Computed values

formula; symmetry; case; method; remark; result; experiment
tetragonal intermetallic Cr5Ir; P4/mmm; neutral V(Cr) (14-fold site), supercell of 24 atoms; PBEsol+DMFT; -; "long-time d-shell moment in the paramagnet (maximum over sites) 0.432 μ_B; maximum instantaneous local moment of a d shell 2.034 μ_B"; -
BaCu2Se2; Pnma; (001) surface, 21.3 Å film; GGA-PBEsol; -; γ_surf 0.7 J/m2; -
tetragonal intermetallic FePt2Ni; P4/mmm; Sn(Ni), 1-in-8 replacement; MS1; doubtful: it includes the strain energy of another functional's geometry; substitution energy E_sub 0.1 eV; -
cubic intermetallic Fe2CoSn; F-43m; neutral Co(Sn), 32-atom supercell, elemental reference states; GGA-PBEsol; -; ΔE_f 0.3 eV; -
monoclinic GeSSe; P21/c; -; HSE06+D3; -; calculated bandgap energy 3.0 eV; -
tetragonal intermetallic MgGa2 (110) surface; I4/mmm; film 10.7 angstroms in thickness; r2SCAN meta-GGA; -; mean density of states in a window of roughly ±0.2 eV centred on E_F 0.393 states/eV per atom; -
Hf3Sb; I-4; (100) surface, 11.1 Å film; r2SCAN meta-GGA; -; "mean nearest-neighbour distance 2.874 angstrom; slab thickness between the outermost nuclei 10.86 angstrom; minimum interatomic distance 2.792 angstrom"; -
wurtzite aluminium nitride; P63mc; Au(Al), 1-in-36 replacement; GGA-PBEsol; -; substitution energy E_sub 8.0 eV; -
monoclinic intermetallic V2MnPd6; C2/m; -; r2SCAN meta-GGA; -; ΔE_f -0.3 eV atom⁻¹; -
cubic intermetallic TiV4W; F-43m; Cr(W), 1-in-4 replacement; r2SCAN meta-GGA; -; substitution energy E_sub 1.5 eV; -
chalcopyrite AGS; I-42d; Li(Ag), 1-in-8 replacement; r2SCAN meta-GGA; -; "lattice parameter a 5.739 angstrom; c-axis lattice parameter 10.38 angstrom; mean dopant-site bond length (CN = 4) 2.474 angstrom; volume change per atom -0.760 %"; -
tetragonal strontium iron molybdate; I4/m; -; r2SCAN meta-GGA; -; "lattice parameter a 5.558 angstrom; c-axis lattice parameter 7.933 angstrom; calculated density 5.733 g cm⁻³; mean nearest-neighbour distance 2.086 angstrom; minimum interatomic distance 1.938 angstrom"; a = 5.56, c = 7.89 Å (tetragonal double perovskite, ceramic, 298 K, slightly oxygen-deficient, 88% Fe/Mo ordering, X-ray diffraction), density 5714 kg/m³ (tetragonal double perovskite)
rhombohedral ordered Mg0.25Cd0.5Zn0.25S (11-20) surface; R3m; film 10.0 angstroms in thickness; HISS; doubtful: it includes the strain energy of another functional's geometry; γ_surf 0.5 J/m2; -
YLuCl3F3; Fmm2; -; GGA-PBEsol; -; CBM effective mass 0.77 m_e; -
CaC6; P63/mmc; B substituting for C, 8.33% B; GGA-PBEsol; -; mean density of states in a window of roughly ±0.4 eV centred on E_F 0.205 states/eV per atom; -
BiF3; Cmcm; (001) surface, 10.9 Å film; r2SCAN meta-GGA; -; γ_surf 0.4 J/m2; -